First-principles data

crystal; system; theory; remark; ¹⁷O quadrupole coupling constant (C_Q) [MHz]
amorphous InGaZnO4 of low density (5.24 g/cm³); "O atom (bonded to 1 In and 3 Zn; 3.64 Å from the defect) at an O vacancy (charge +2; the missing O was bonded to 2 Ga and 1 Zn; nearest metals Zn at 1.7 Å, Ga at 2.6 Å, Ga at 2.8 Å, Ga at 3.6 Å and Ga at 3.7 Å)"; HSE06 on r2SCAN geometries; "such values missed their lab check; a learned potential made the glass; includes a lasting rearrangement of the glass"; 1.59